DFT results

## GdCuW2O8 in P-1
r²SCAN results
other spins edge below the valence band top: 0.00 eV
other spins edge above the conduction band bottom: 0.01 eV

## Ba(BrO3)2·H2O in C2/c
r²SCAN results
elastic constant (C11): 57.1 GPa
elastic constant (C12): 24.0 GPa
elastic constant (C13): 22.1 GPa
elastic constant (C22): 42.1 GPa
elastic constant (C23): 25.7 GPa
elastic constant (C33): 83.0 GPa

## SrSn2S3 in P21/c
r²SCAN+rVV10 results
electrons per atom (filled shells, Sn 5s): 1.8
band centre from the valence band top (filled shells, Sn 5s): -5.69 eV
electrons per atom (filled shells, Sn 5p): 1.8
electrons per atom (filled shells, S 3p): 4.9
band centre from the valence band top (filled shells, S 3p): -3.00 eV

## CsLiFe2I8 in P-3
r²SCAN+U+rVV10 results
mean field temperature: 30 K
Curie Weiss temperature: -91 K